DFT results

When nickel replacing iridium (site 1 of 3) in Ta3Ir5 [Cmmm, no. 65] (1 out of 20) is calculated with DFT-r2SCAN, the lattice parameter a is 7.674 angstrom, the unit-cell edge length b is 8.069 angstrom, the c-axis length is 3.972 angstrom, the mean distance between the dopant and its 12 nearest neighbours is 2.750 angstrom and the ΔV_atom/V_atom is -0.449 %.

When cobalt replacing rhodium in Y3IrRhPtZn3 [P3, no. 143] (1 out of 6) is calculated with MACE-MPA-0 (machine-learned potential), the substitutional energy is 1.32 eV.

We ran HSE12s on a neutral silicon vacancy defect (site 4 of 5) in Nb5Mo5Si6 [P1, no. 1] (simulation box of 32 atoms) and found that its density of states within about 0.4 eV of the Fermi energy is 0.463 states/eV per atom.

When Cd4SnS3Te2 [R3m, no. 160] is calculated with r²SCAN+SOC, the density of states within about 0.2 eV of the Fermi energy is 0.140 states/eV per atom.

We ran optB88-vdW on tin replacing antimony in Sr2CdAsSb [Cmc2_1, no. 36] (1 out of 6) (remark: doubtful: it includes the strain energy of another functional's geometry) and found that its substitutional energy is 1.28 eV.

When ScPtCuSn [F-43m, no. 216] is calculated with DFT-r2SCAN (remark: doubtful), the index of refraction at 589 nm is 2.554.

We ran DFT-PBEsol on the (101) surface of VMo4Ge3 [I4/mcm] (10.9 Å film) and found that its work function Φ is 4.41 eV.

When LaNi2BiSb(100) surface [P4/nmm, no. 129] (6.8-Å-thick slab) is calculated with DFT-PBEsol, the surface energy σ is 0.96 J m⁻².

We ran DFT-PBEsol on Al substituting for Mg in Mg2C3 [C2/m] (1 in 24) and found that its substitutional energy is 1.46 eV.

When Ag2PO4 [I4/mmm, no. 139] is calculated with DFT-r2SCAN, the density of states within about 0.4 eV of the Fermi energy is 0.391 states/eV per atom.

When niobium replacing hafnium (12-fold site) in Hf6VAs2 [P31m, no. 157] (1 out of 18) is calculated with r²SCAN+SOC, the density of states within about 0.4 eV of the Fermi energy is 0.692 states/eV per atom.

We ran DFT-r2SCAN on Ga substituting for Zn in MgTl2ZnF6 [Fm-3m] (1 in 4) and found that its lattice parameter a is 8.220 angstrom, its mean distance between the dopant and its 6 nearest neighbours is 1.953 angstrom and its ΔV_atom/V_atom is 0.731 %.